Calculated properties

We ran r²SCAN on 3R-CaSi2 (10-11) (12.9 Å slab) and found that its work function is 4.03 eV.
When the (001) surface of B20 RuGe in P213 (9.7 Å film) is calculated with GGA-PBEsol, the work function is 4.66 eV.
When the (010) surface of VMo2GeSi5 in Cm (6.8 Å film) is calculated with r²SCAN (remark: doubtful), the work function is 4.16 eV.
We ran r²SCAN on PbSc3 (100) in I4/mmm (6.5 Å slab) and found that its work function is 3.54 eV.
We ran revPBE on ordered NiGe0.5Si0.5 (100) in P2_1 (9.3 Å slab) and found that its work function is 4.34 eV.
When the (110) surface of PtInGa in F-43m (4.4 Å film) is calculated with GGA-PBEsol, the work function is 4.21 eV.
When CuAuSb (010) in Pmm2 (10.5 Å slab) is calculated with r2SCAN+SOC, the work function is 4.83 eV.
We ran GGA-PBE on a (11-20) film of Si5C (about 7 Å thick ({110} on the underlying cubic axes), with Sn for the outermost Si) and found that its work function is 4.28 eV.
We ran PW91 on ordered NbAs0.5P0.5 (010) in Imm2 (6.9 Å slab) and found that its work function is 4.71 eV.
We ran GGA-PBEsol on a slab model of the (001) surface of W2Ta (~14 Å thick ({110} of the parent cubic lattice), outermost W replaced by Mo) and found that its work function is 4.57 eV.
We ran GGA-PBEsol on anti-K2NiF4-type Bi2Ca4O (100) (7.0 Å slab) and found that its work function is 3.55 eV.
We ran WC on BiIn (100) in P4/nmm (7.5 Å slab) and found that its work function is 4.08 eV.
When InYN2 (110) in P4/mmm (4.8 Å slab) is calculated with GGA-PBE, the work function is 3.64 eV.
When ordered W0.5Mo0.5Si2 (001) in I4_1/amd (3.9 Å slab) is calculated with r²SCAN, the work function is 4.53 eV.
We ran LDA+U on a nanosheet of CuSnO2 in P4mm (3-layer-thick film) (remark: doubtful) and found that its work function is 5.44 eV.
When the (10-10) surface of hcp Ru in P63/mmc (9.4 Å film) is calculated with GGA-PBE, the work function is 4.76 eV. Experiment gives the (10-10) surface of Ru (P63/mmc) a work function of 4.6 eV (single crystal, (10-10) face, recommended from several methods).